PET-MAD-S 1.6+D3(BJ) (machine-learned potential) run on Zr3TiS8 (space group R-3m), at 4 GPa finished: volume = 20.5 Å³ per atom